Calculations on a single Ir adatom at an A step (with a square microfacet) of Pt(111) with PBEsol (remark: the same calculation in r2SCAN+rVV10 missed its lab check on barriers; functionals disagree on its spin) yield a terrace hopping barrier, upper terrace of 0.216 eV, a barrier to adatom hopping along the ascending step edge, on the lower terrace side of 1.113 eV, a hopping barrier for interlayer transport down the step, measured from the upper-edge site of 0.659 eV, an Ehrlich–Schwoebel barrier for hopping (step-descent saddle energy minus terrace saddle energy) of 0.048 eV, a push-out barrier for step descent, from the upper edge of 0.102 eV and a saddle-point energy for step descent by exchange relative to the terrace-diffusion saddle point of -0.510 eV.
With r2SCAN+rVV10, we obtain for a single adatom of Pt at a step of type A (square microfacet) on Ag(111) (remark: this method missed its lab check on barriers; the adatom is metastable, as it's lower once it enters or rearranges the surface) a terrace hopping barrier, upper terrace of 0.099 eV, a barrier to adatom hopping along the ascending step edge, on the lower terrace side of 0.582 eV, a hopping barrier for interlayer transport down the step, measured from the upper-edge site of 1.019 eV, an Ehrlich–Schwoebel barrier for hopping (step-descent saddle energy minus terrace saddle energy) of 0.816 eV, a push-out barrier for step descent, from the upper edge of 0.069 eV and a saddle-point energy for step descent by exchange relative to the terrace-diffusion saddle point of -0.134 eV.
Calculations on an isolated Mg adatom at the B-type step (triangular microfacet) on Hf(0001) with PBEsol (remark: the same calculation in r2SCAN+rVV10 missed its lab check on barriers) yield a terrace hopping barrier, upper terrace of 0.119 eV, a barrier to adatom hopping along the ascending step edge, on the lower terrace side of 0.254 eV, a hopping barrier for interlayer transport down the step, measured from the upper-edge site of 0.744 eV, an Ehrlich–Schwoebel barrier for hopping (step-descent saddle energy minus terrace saddle energy) of 0.667 eV, a push-out barrier for step descent, from the upper edge of 0.915 eV and a saddle-point energy for step descent by exchange relative to the terrace-diffusion saddle point of 0.838 eV.
Calculations on a single Ag adatom at a close-packed step of fcc Co(100) with r2SCAN+rVV10 (remark: this method missed its lab check on barriers) yield a terrace hopping barrier, upper terrace of 0.301 eV, a barrier to adatom hopping along the ascending step edge, on the lower terrace side of 0.171 eV, a hopping barrier for interlayer transport down the step, measured from the upper-edge site of 0.530 eV, an Ehrlich–Schwoebel barrier for hopping (step-descent saddle energy minus terrace saddle energy) of 0.235 eV, a push-out barrier for step descent, from the upper edge of 0.892 eV and a saddle-point energy for step descent by exchange relative to the terrace-diffusion saddle point of 0.596 eV.
Calculations on a single Mo adatom at a B step (with a triangular microfacet) of Re(0001) with RPBE (remark: the same calculation in r2SCAN+rVV10 missed its lab check on barriers) yield a terrace hopping barrier, upper terrace of 0.310 eV, a barrier to adatom hopping along the ascending step edge, on the lower terrace side of 0.273 eV, a hopping barrier for interlayer transport down the step, measured from the upper-edge site of 1.286 eV, an Ehrlich–Schwoebel barrier for hopping (step-descent saddle energy minus terrace saddle energy) of 1.003 eV, a push-out barrier for step descent, from the upper edge of 0.900 eV and a saddle-point energy for step descent by exchange relative to the terrace-diffusion saddle point of 0.618 eV.
Calculations on an isolated Ag adatom at the B-type step (triangular microfacet) on Ru(0001) with PBEsol (remark: the same calculation in r2SCAN+rVV10 missed its lab check on barriers) yield a terrace hopping barrier, upper terrace of 0.080 eV, a barrier to adatom hopping along the ascending step edge, on the lower terrace side of 0.431 eV, a hopping barrier for interlayer transport down the step, measured from the upper-edge site of 0.559 eV and an Ehrlich–Schwoebel barrier for hopping (step-descent saddle energy minus terrace saddle energy) of 0.535 eV.
With RPBE, we obtain for a single iron adatom at a close-packed step of Ni(100) (remark: the same calculation in r2SCAN+rVV10 missed its lab check on barriers) a terrace hopping barrier, upper terrace of 0.726 eV, a barrier to adatom hopping along the ascending step edge, on the lower terrace side of 0.411 eV, a hopping barrier for interlayer transport down the step, measured from the upper-edge site of 1.051 eV, an Ehrlich–Schwoebel barrier for hopping (step-descent saddle energy minus terrace saddle energy) of 0.410 eV, a push-out barrier for step descent, from the upper edge of 0.713 eV and a saddle-point energy for step descent by exchange relative to the terrace-diffusion saddle point of 0.072 eV.
Calculations on a single Al adatom at a B step (with a triangular microfacet) of Ir(111) with RPBE (remark: the same calculation in r2SCAN+rVV10 missed its lab check on barriers) yield a terrace hopping barrier, upper terrace of 0.244 eV, a barrier to adatom hopping along the ascending step edge, on the lower terrace side of 0.246 eV, a hopping barrier for interlayer transport down the step, measured from the upper-edge site of 0.282 eV, an Ehrlich–Schwoebel barrier for hopping (step-descent saddle energy minus terrace saddle energy) of 0.040 eV, a push-out barrier for step descent, from the upper edge of 0.660 eV and a saddle-point energy for step descent by exchange relative to the terrace-diffusion saddle point of 0.418 eV.
With PBEsol, we obtain for a single adatom of Ru at a step of type A (square microfacet) on Os(0001) (remark: the same calculation in r2SCAN+rVV10 missed its lab check on barriers) a terrace hopping barrier, upper terrace of 0.780 eV, a barrier to adatom hopping along the ascending step edge, on the lower terrace side of 1.505 eV, a hopping barrier for interlayer transport down the step, measured from the upper-edge site of 1.020 eV, an Ehrlich–Schwoebel barrier for hopping (step-descent saddle energy minus terrace saddle energy) of 0.033 eV, a push-out barrier for step descent, from the upper edge of 1.192 eV and a saddle-point energy for step descent by exchange relative to the terrace-diffusion saddle point of 0.205 eV.
With PBEsol, we obtain for a single adatom of Ir at a step of type A (square microfacet) on Pd(111) (remark: the same calculation in r2SCAN+rVV10 missed its lab check on barriers; the adatom is metastable, as it's lower once it enters or rearranges the surface; functionals disagree on its spin) a terrace hopping barrier, upper terrace of 0.070 eV, a barrier to adatom hopping along the ascending step edge, on the lower terrace side of 0.855 eV, a hopping barrier for interlayer transport down the step, measured from the upper-edge site of 0.878 eV, an Ehrlich–Schwoebel barrier for hopping (step-descent saddle energy minus terrace saddle energy) of 0.679 eV, a push-out barrier for step descent, from the upper edge of 0.006 eV and a saddle-point energy for step descent by exchange relative to the terrace-diffusion saddle point of -0.193 eV.
With r2SCAN+rVV10, we obtain for a single tantalum adatom at a close-packed step of Rh(100) (remark: this method missed its lab check on barriers; the program warned about an electronic state; the slab's magnetism may be an artefact) a terrace hopping barrier, upper terrace of 1.415 eV, a barrier to adatom hopping along the ascending step edge, on the lower terrace side of 0.905 eV, a hopping barrier for interlayer transport down the step, measured from the upper-edge site of 2.111 eV, an Ehrlich–Schwoebel barrier for hopping (step-descent saddle energy minus terrace saddle energy) of 1.051 eV, a push-out barrier for step descent, from the upper edge of 0.675 eV and a saddle-point energy for step descent by exchange relative to the terrace-diffusion saddle point of -0.385 eV.
With RPBE, we obtain for an isolated Sn adatom at the B-type step (triangular microfacet) on Ti(0001) (remark: the same calculation in r2SCAN+rVV10 missed its lab check on barriers; the adatom is metastable, as it's lower once it enters or rearranges the surface) a terrace hopping barrier, upper terrace of 0.108 eV, a barrier to adatom hopping along the ascending step edge, on the lower terrace side of 0.112 eV, a hopping barrier for interlayer transport down the step, measured from the upper-edge site of 1.081 eV, an Ehrlich–Schwoebel barrier for hopping (step-descent saddle energy minus terrace saddle energy) of 0.930 eV, a push-out barrier for step descent, from the upper edge of 0.131 eV and a saddle-point energy for step descent by exchange relative to the terrace-diffusion saddle point of -0.020 eV.
Calculations on an isolated Mg adatom at the B-type step (triangular microfacet) on Al(111) with r2SCAN+rVV10 (remark: this method missed its lab check on barriers) yield a terrace hopping barrier, upper terrace of 0.064 eV, a barrier to adatom hopping along the ascending step edge, on the lower terrace side of 0.290 eV, a hopping barrier for interlayer transport down the step, measured from the upper-edge site of 0.154 eV, an Ehrlich–Schwoebel barrier for hopping (step-descent saddle energy minus terrace saddle energy) of 0.185 eV, a push-out barrier for step descent, from the upper edge of 0.066 eV and a saddle-point energy for step descent by exchange relative to the terrace-diffusion saddle point of 0.098 eV.